Calculated properties

With r²SCAN-D4/SMD//B3LYP-D4 with no outer waters, we obtain for the 2H⁺/2e⁻ reduction of [GeCl(OH)4]⁻ to [GeCl(OH)2]⁻ and 2 H2O in water (remark: the same calculation in ωB97M-V/SMD missed its lab check; the method's mean absolute error on like measurements is 0.26 V) a standard half-cell reduction potential versus SHE of -0.23 V.
Calculations on the [Cu(H2PO4)2(H2O)4]/[Cu(H2PO4)2(H2O)]⁻ + 3 H2O couple in water (ligand, in any protonation state: phosphate) with ωB97M-V/SMD//B3LYP-D4 with no outer waters and a literature proton hydration energy (remark: this method missed its lab check; the method's mean absolute error on like measurements is 0.49 V) yield a standard half-cell reduction potential versus SHE of 0.44 V.
Calculations on the aqueous half-reaction [Ti(NH3)(H2O)6]⁴⁺ + e⁻ ⇌ [Ti(NH3)(H2O)5]³⁺ + H2O with LC-ωPBE-D3(BJ)/SMD//B3LYP-D4 with no outer waters and a literature proton hydration energy (remark: the same calculation in ωB97M-V/SMD missed its lab check; the method's mean absolute error on like measurements is 0.44 V) yield a standard half-cell reduction potential versus SHE of 2.47 V.
Calculations on the one-electron reduction of aqueous [TiCl4(H2O)2] to [TiCl4(H2O)2]⁻ with ωB97M-V/SMD//B3LYP-D4 with no outer waters and a literature proton hydration energy (remark: this method missed its lab check; the method's mean absolute error on like measurements is 0.49 V) yield a standard half-cell reduction potential versus SHE of 0.78 V.
With r²SCAN-D4/SMD//B3LYP-D4 with no outer waters and a literature proton hydration energy, we obtain for the [TiF(OH)4]¹⁻/²⁻ couple in aqueous solution (remark: the same calculation in ωB97M-V/SMD missed its lab check; the method's mean absolute error on like measurements is 0.26 V) a standard half-cell reduction potential versus SHE of -2.15 V.
With PBE0-D3(BJ)/SMD//B3LYP-D4 with no outer waters, we obtain for the aqueous half-reaction [VOF3(H2O)]⁻ + H2O + H⁺ + e⁻ ⇌ [VF3(OH)(H2O)2]⁻ (remark: the same calculation in ωB97M-V/SMD missed its lab check; the method's mean absolute error on like measurements is 0.38 V) a standard half-cell reduction potential versus SHE of 0.05 V.
Calculations on aqueous [AsO2(HPO4)(OH)]²⁻ + 2 H⁺ + 2 e⁻ → [As(PO4)(OH)2]²⁻ + H2O (ligand, in any protonation state: phosphate) with PBE0-D3(BJ)/SMD//B3LYP-D4 with 12 explicit outer waters (remark: the method's mean absolute error on like measurements is 0.19 V) yield a standard half-cell reduction potential versus SHE of 0.40 V.
Calculations on the aqueous half-reaction [PtCl(OH)4(H2O)]⁻ + 2 H⁺ + 2 e⁻ ⇌ [PtCl(OH)2(H2O)]⁻ + 2 H2O with ωB97M-V/SMD//B3LYP-D4 with 12 explicit outer waters plus a DLPNO-CCSD(T) correction found without them (remark: the method's mean absolute error on like measurements is 0.08 V) yield a standard half-cell reduction potential versus SHE of 0.96 V.